Computed values

formula & symmetry & method & unit cell dimension a [Å] & cell length c [Å] \\
\hline
WMo3N4 & P-3m1 & PBEsol & 2.832 & 11.37 \\